First-principles data

DD-RSH-CAM run on ilmenite CdO3Sn, +2% uniaxial strain along [11-20] finished: calculated band-gap energy = 3.96 eV; vs experiment: unstrained CdO3Sn (ilmenite, R-3): band gap 3.07 eV
DFT-LDA run on AgAuLa2Sn4 in Amm2, on the lattice of La2AgAuGa4 finished: calculated band-gap energy = 0.00 eV